Simulation summary

| Compound | Symmetry | Case | Functional | Remark | Result |
|---|---|---|---|---|---|
| amorphous indium gallium zinc oxide with an atomic ratio of In:Ga:Zn = 10:1:1 | - | In atom (bonded to 5 O at 2.10 to 2.18 Å) (the 3rd highest in coupling of 3 such), defect-free, quenched sample 2 | HSE06 on r2SCAN geometries | such values missed their lab check, which had only other elements; a learned potential made the glass | quadrupole coupling C_Q of ¹¹⁵In 168 MHz |
| La$_3$Ru$_8$B$_6$ | Fmmm, orthorhombic | r2SCAN structure, axes a < b < c | HSE06 hybrid DFT | - | ballistic conductance per area (across the (001) plane) 0.318 ×10¹⁵ S/m²; ballistic conductance per area (across the (100) plane) 0.464 ×10¹⁵ S/m²; ballistic conductance per area (across the (010) plane) 0.347 ×10¹⁵ S/m²; ballistic conductance per area (across the (110) plane) 0.453 ×10¹⁵ S/m²; ballistic conductance per area (across the (101) plane) 0.462 ×10¹⁵ S/m²; ballistic conductance per area (across the (011) plane) 0.373 ×10¹⁵ S/m² |
| wurtzite gallium nitride | - | defect pair of a nitrogen vacancy and substitutional phosphorus on the nitrogen site, charge 0, spin 1/2, about Cs symmetry | r2SCAN on HSE06 geometries | - | net spin on all the Ga atoms 0.62 electrons; net spin on all the N atoms 0.38 electrons; net spin on all the P atoms -0.01 electrons |
| amorphous In-Ga-Zn oxide (In:Ga:Zn = 3:1:2) | - | O atom (bonded to 2 In, 1 Ga and 1 Zn at 1.97 to 2.25 Å), defect-free, quenched sample 5 | LAK on r2SCAN geometries | such values missed their lab check; a learned potential made the glass | quadrupole coupling C_Q of ¹⁷O 2.08 MHz |
| indium gallium oxide (amorphous, 3 In per 1 Ga) | - | In atom (neighbours O at 2.00, 2.01, 2.13, 2.14 and 2.55 Å; nearest metal Ga at 3.24 Å; 3.0 Å from the defect) at an O vacancy (charge +2; the missing O was bonded to 4 In; nearest metals In at 2.3 Å, In at 2.3 Å, In at 2.5 Å, In at 3.0 Å and In at 3.2 Å) | r2SCAN meta-GGA | such values missed their lab check, which had only other elements; a learned potential made the glass; includes a lasting rearrangement of the glass | quadrupole coupling C_Q of ¹¹⁵In -412 MHz; field-gradient asymmetry η 0.37 |
| wurtzite AlN co-doped with B (4.17% of cation sites) and Y (4.17% of cation sites) | - | stress-free, one quasi-random Al44B2Y2N48 cell | DFT-LDA | - | longitudinal sound speed along c at open circuit 10.53 km/s |
| ZnTe | F-43m | Sb on Te's site | DD-RSH-CAM | spin-orbit coupling matters here, and is left out; not converged with the cell's size; a lower state may be missing; a charge may not be stable; this method missed its lab check | transition level above valence band (+1/0) 0.05 eV; transition level below conduction band (+1/0) 2.75 eV |
| theta-alumina | - | defect pair of substitutional nitrogen on the oxygen site and substitutional fluorine on the oxygen site, in its lowest form at each charge | DD-r2SCAN | not checked against measurements | relaxation volume (charge 0) 4.2 Å³; slope of the formation energy with tensile biaxial strain in the (001) plane (charge 0) -101 meV/%; slope of the formation energy with tensile strain under uniaxial stress along [100] (charge 0) -26 meV/% |
| complex formation in aqueous solution according to [Cu(H$_2$O)$_4$]⁺ + C$_4$H$_{13}$N$_3$ ⇄ [Cu(C$_4$H$_{13}$N$_3$)(H$_2$O)]⁺ + 3 H$_2$O | - | ligand, in any protonation state: diethylenetriamine | LC-ωPBE-D3(BJ)/SMD//B3LYP-D4 with no outer waters | the same calculation in ωB97M-V/SMD missed its lab check; the method's mean absolute error on like measurements is 8.8 log units | log10 of the binding constant at 25 °C 20.3 |
| crystalline SiGe (F-43m) containing 6.25 P_Ge impurities per hundred Ge sites (1.5×10²¹ cm⁻³) | - | ordered alloy, periodic array of neutral dopants, at the undoped r2SCAN lattice, no spin-orbit coupling | HSE06 on r2SCAN geometries | not checked against measurements; the sampled k-points may miss some valleys | Fermi level above the conduction band edge (undoped host with as many electrons in jellium) 0.376 eV |
| Cu2O(100) with 5.6 bridging OH per nm² (a model of copper's native oxide) | - | reaction Hacac → acac* + H* (by O-H scission; Hacac = acetylacetone (enol)), 1.43 nm² cell | rev-vdW-DF2//r2SCAN+rVV10 | r2SCAN+rVV10 missed its lab check on barriers | activation barrier (from the adsorbed state) 0.83 eV; transition-state energy (relative to the separated reactants) 0.08 eV |
| anatase-phase TiO$_2$ with 2 Nd substituted for Ti and 1 O atom removed in a cell of 16 formula units | - | lowest arrangement found, stress-free, space group P1, the ideal anatase cell's axes a ≤ b | DFT-LDA | not checked against measurements; includes local shifts around the defects | mean polar displacement of Ti along a 0.021 Å; mean polar displacement of Ti along b 0.003 Å; mean polar displacement of Ti along c 0.040 Å |
| free-standing (112) slab of tetragonal (P42/nmc) ZrO$_2$ with 8 cation layers | - | indexed on a 3.6 × 3.6 × 5.2 Å cell, with 2 H2O taken up on each face per 37 Å² cell | r2SCAN+rVV10 | not checked against measurements; it may have no barrier to the lower form; only metastable | effective coordination number in cation layer 1 (counted from the surface, mean of both faces) 5.9; effective coordination number in cation layer 2 (counted from the surface, mean of both faces) 6.3; effective coordination number in cation layer 3 (counted from the surface, mean of both faces) 6.6; effective coordination number in cation layer 4 (counted from the surface, mean of both faces) 6.4 |
| outward diffusion of H at the Pd(100) surface | - | 1.6 H atoms/nm², from its most stable site 2.15 to 4.3 Å deep to that up to 2.15 Å deep, no tunneling | rev-vdW-DF2 + harmonic transition-state theory | - | log10 of the rate constant in s⁻¹ (200 °C) 9.7; log10 of the rate constant in s⁻¹ (300 °C) 10.1; log10 of the rate constant in s⁻¹ (400 °C) 10.4 |
| single W adatom on Mo(110) with Sn in a quarter of its top layer | - | - | transition-state theory on r2SCAN+rVV10 | not checked against measurements; the added element's arrangement is assumed; the prefactor is assumed, and may be tenfold off | rate per path of exchange with a surface atom (25 °C) 1.3e-24 s⁻¹; rate per path of exchange with a surface atom (100 °C) 2.5e-17 s⁻¹; rate per path of exchange with a surface atom (250 °C) 5e-09 s⁻¹; rate per path of exchange with a surface atom (400 °C) 0.00020 s⁻¹ |
| SiH(ads) → H(ads) + Si(ads) on Rh(211) with 20.6 Si atoms per nm² preadsorbed | - | 1.07 nm² cell | optB88-vdW//rev-vdW-DF2 | the same calculation in rev-vdW-DF2 missed its lab check on clean surfaces' barriers; the surface itself rearranges; the layer rearranges into a lower form than its reference; the layer has a lower arrangement that the search missed; the barrier may be too high, as the path starts above the reactants' lowest state; counts from the reactant's rearranged layer; the top may be too high, as its layer is in a higher form than the reactant's; a lower path, on which other bonds change too, may exist | activation barrier from the adsorbed reactant 1.24 eV |
| bare TiN(100) | - | reaction HfCp(NMe2)3 → Hf(C5H5)(NMe2)2* + NMe2* (dissociative adsorption), 1.16 nm² cell | rev-vdW-DF2//r2SCAN+rVV10 | not checked against measurements; its electronic state is in doubt | adsorption energy before reaction (negative if bound) -1.65 eV; reaction energy (from the separated reactants to the product) -2.26 eV |
| dissociation of gaseous In(SH)$_3$ into In(SH)$_2$ and SH | - | - | r2SCAN-D4//ωB97X-D3(BJ) | not checked against measurements | bond dissociation energy at 0 K 2.94 eV |
| gaseous W(C5H4tBu)2O | - | from the crystal with space group C2/c, 2 formula units per primitive cell, hypothetical packing copied from the Mo analogue | rev-vdW-DF2 | - | dipole moment 2.79 D; mean W-O bond length 1.751 Å; mean W-C bond length 2.381 Å |
| layered hexagonal AlN alloyed with Dy (33.3% of the cation sublattice), flat layers imposed | - | stress-free, one quasi-random Al32Dy16N48 cell | r2SCAN+rVV10 | - | volume per cation site 24.56 Å³; c/a ratio 1.302 |
| YRh$_2$Si | P6$_3$/mmc, hexagonal | r2SCAN structure | HSE06 hybrid DFT | - | product ρλ of resistivity and mean free path (constant mean free path, along a) 71.0 ×10⁻¹⁶ Ω m²; product ρλ of resistivity and mean free path (constant mean free path, along c) 12.3 ×10⁻¹⁶ Ω m²; product ρλ of resistivity and mean free path (constant mean free path, from the conductivity's mean over directions) 27.4 ×10⁻¹⁶ Ω m² |
| gas-phase dissociative electron attachment e⁻ + Si(nPr)Cl → SiCl⁻ + nPr | - | - | PBE0-D3(BJ)//ωB97X-D3(BJ) | not checked against measurements | thermochemical threshold energy at 0 K 1.56 eV |
| an isolated pair of neutral He and Y atoms | - | lowest electronic state found, relative to the separate atoms | scalar-relativistic CCSD(T) | not checked against measurements | interaction energy (0.7 Å apart) 77.60 eV; interaction energy (0.8 Å apart) 50.59 eV; interaction energy (0.9 Å apart) 34.13 eV; interaction energy (1 Å apart) 23.37 eV; interaction energy (1.1 Å apart) 16.03 eV; interaction energy (1.2 Å apart) 10.93 eV |
| L21 Ni$_2$ZnGe | - | r2SCAN structure | LAK | - | product ρλ of resistivity and mean free path (constant mean free path) 7.19 ×10⁻¹⁶ Ω m² |
| wurtzite ZnO with uncompensated vacancies on 2.08% of the O sites | - | stress-free, Zn48O47 cell, uniform polarization reversal through the layered hexagonal structure | HSE06 on r2SCAN+rVV10 geometries | - | calculated band gap (at the transition state) 2.05 eV |
| AlN(0001) with every outermost Al atom capped, 75% by NH$_2$ and 25% by NH$_3$ | - | reaction Ru(C6H6)(chd) → Ru(C6H6)* + chd (Ru(C6H6)(chd) = (benzene)(1,3-cyclohexadiene)ruthenium), 1.00 nm² cell, gas at 10 Pa | transition-state theory on rev-vdW-DF2//r2SCAN+rVV10 | not checked against measurements; the polar slab has an unscreened field | Arrhenius activation energy of desorption of the gaseous product (250 °C) 0.48 eV; log10 of the rate constant of desorption of the gaseous product in s⁻¹ (250 °C) 11.7 |
| the reaction cyclo[CCCHCHCH]* → CCHCHCHC* on Al/Sc-terminated Al3Sc(111) | - | - | rev-vdW-DF2 | - | C-C distance in the transition state (breaking bond) 2.28 Å; magnitude of the transition state's imaginary frequency (rigid slab) 328 cm-1; net Bader charge on the adsorbate in the transition state -2.69 e; zero-point correction to the forward barrier -0.09 eV |
| fluorinated monoclinic HfO2(-111), with 18.3 F per nm² | - | reaction Hf(C2H5)* + F* + Zn(C2H5)2(g) → Hf(C2H5)2* + ZnF(C2H5)(g) at a top Hf atom (originally bonded to already come out onto the surface, 6.3 Å from its site, and has 6 F), in a rebuilt form of the surface, 1.31 nm² cell | rev-vdW-DF2//r2SCAN+rVV10 | not checked against measurements; the surface has many rebuilt forms, and lower ones may exist; the surface is metastable, as it has a lower form | reaction energy of the ligand's uptake 1.19 eV |
| α-zirconium | P6$_3$/mmc, hexagonal | - | optB88-vdW | - | change in relaxed volume from rev-vdW-DF2's 0.8 % |
| Pt2Al3 | P-3m1 | interstitial O | r2SCAN meta-GGA | - | relaxation volume (180-site supercell) 9.8 Å³; distance from the defect atom to the nearest Al atom 1.74 Å; Bader charge of the O defect atom -1.51 e |
| Si-N bond scission by aqueous H$_3$PO$_4$ in Si(NH$_2$)$_2$F-NHSiH$_3$ (a model cluster for Si3N4) | - | 2 further explicit waters, etchant at 1 mol/L, associative path | ωB97M-V/SMD//B3LYP-D4 | this method missed its lab check; the change with temperature is unreliable; probably overstates the barrier, as another protonated group would leave first; ωB97M-V's Si-N barriers are far below those from measured etch rates | Gibbs energy barrier at 80 °C (largest rise from the reactants or any minimum reached first) 18.1 kJ/mol; log10 of the Eyring rate per bond in s⁻¹ (80 °C, 1 mol/L of etchant) 10.2; Gibbs energy barrier at 160 °C (largest rise from the reactants or any minimum reached first) 30.5 kJ/mol; log10 of the Eyring rate per bond in s⁻¹ (160 °C, 1 mol/L of etchant) 9.3 |
| F⁻ + TaF$_3$(OH) dissociation channel of isolated TaF$_4$(OH)⁻ | - | - | ωB97M-V//ωB97X-D3(BJ) | not checked against measurements | dissociation energy at 0 K 3.63 eV |